Simulation summary

Calculations on a surface Ir atom (bonded to 9 Ir, and to C of the adsorbate; 0.2 Å above the adsorbate-free surface's top heavy atom) beside the adsorbed product of the step Ni(CO)4 → Ni(CO)3* + CO* on clean Ir(111) (adsorbate coverage of 0.98 per nm²) with r²SCAN+rVV10 (remark: the product may have lower forms) yield a shortest bond length Ir-Ir of 2.69 Å, a longest bond length Ir-Ir of 2.84 Å and a bond length Ir-C (to the adsorbate) of 1.84 Å.

With rev-vdW-DF2, we obtain for the reaction AlH3(N(CH3)3)* → AlH3* + N(CH3)3* on Rh(111) precovered with 2.5 Me-amd per nm² (1.57 nm² cell, Me-amd: N,N'-dimethylacetamidinate) (remark: this method missed its lab check on clean surfaces' barriers; no saddle, and the path may rise further) an energy of the proposed path's top relative to the gas-phase reactant of -2.05 eV.

With r²SCAN-D4/SMD//B3LYP-D4, we obtain for the aqueous oxidation of the Si-Si bond of SiH2-SiH2 in the ring SiH2(SiH2)4 (a cluster model of amorphous silicon) by H2O2 (3 additional explicit water molecules, 1 M etchant, stepwise oxidation) (remark: this method missed its lab check; the change with temperature is unreliable) a log10 of the Eyring rate per bond in s⁻¹ (80 °C, 1 mol/L of etchant) of -1.3.

Calculations on an O atom (bonded to 3 Ga; 3.66 Å from the defect) at interstitial H (charge -1; as a hydroxyl; nearest metals Ga at 2.3 Å, Zn at 2.5 Å, Ga at 2.7 Å, Zn at 2.8 Å and Ga at 2.9 Å) in amorphous gallium zinc oxide with an atomic Ga:Zn ratio of 2:1 with r²SCAN (remark: not checked against measurements; a learned potential made the glass; metals trap two of the electrons; without the cell's charged background, about 0.2 eV higher per unit of positive charge; with the core hole its sign may differ) yield an initial-state O 1s binding-energy shift (relative to its element's mean in the defect-free film) of -0.71 eV and an initial-state O 1s binding-energy shift (relative to the same atom without the defect) of -0.20 eV.

Calculations on a Zn atom (bonded to 4 O at 1.93 to 2.01 Å) in amorphous Ga-Zn oxide (Ga:Zn = 1:5) (defect-free, quenched sample 7) with LAK on r²SCAN geometries (remark: such values missed their lab check; a learned potential made the glass) yield a quadrupole coupling C_Q of ⁶⁷Zn of 27.8 MHz.

With HISS, we obtain for a threefold-coordinated As with a dangling bond (bonded to one Al, one Ga and one In) near the interface of Al₂O₃ on As-terminated (001) In₀.₅Ga₀.₅As (1.1 Å into the In0.5Ga0.5As from interface 1, the upper As-terminated (001) face of In0.5Ga0.5As against Al2O3, total charge 0, reaction: As• + H2 → As-H + H) (remark: one path at one site in one model; not checked against measurements) a reaction energy from separated reactants to separated products of 1.65 eV.

Calculations on vacancy-mediated palladium diffusion in Ti₃SiC₂ [P6₃/mmc, no. 194] (replacing silicon, with a silicon-site vacancy as its partner) with PBEsol on r²SCAN geometries (remark: not checked against measurements) yield a solute-vacancy binding energy (positive if they attract) of 0.01 eV.

Calculations on La-for-Hf substitution in a monoclinic HfO₂(001) stack with TiN(111) electrodes on both sides (in m-HfO₂, 7.7 Å from the outermost atomic plane of the electrode at interface 2, coordinated by 7 O, 6.3×10¹³ cm⁻²) with LAK (remark: one site in one model; not checked against measurements) yield a formation energy at the electrode's Fermi level (against double hcp La and hcp Hf) of 0.84 eV.